{"formula": "orthorhombic NaLa₂GaS₅", "sg": "Cmc2₁, orthorhombic", "xc": "HSE06", "theoretical band gap [eV]": 2.16}
{"formula": "monoclinic Na₅PaS₅", "sg": "C2/m, monoclinic", "xc": "HSE06", "theoretical band gap [eV]": 3.13}
{"formula": "cubic GeS", "sg": "Fm3̄m, cubic", "xc": "HSE06", "theoretical band gap [eV]": 0.08, "lab value": "GeS (Pnma): band gap = 1.8 eV (300 K)"}
{"formula": "AuRhTeO6", "sg": "P-31c", "xc": "HSE06", "theoretical band gap [eV]": 0.99}